Simulation summary

* amorphous In-Zn oxide (In:Zn = 5:1), O atom (bonded to 4 In at 2.10 to 2.24 Å), defect-free, quenched sample 7: DFT-r2SCAN (remark: such values missed their lab check; a learned potential made the glass) quadrupole coupling C_Q of ¹⁷O -2.03 MHz, field-gradient asymmetry η 0.59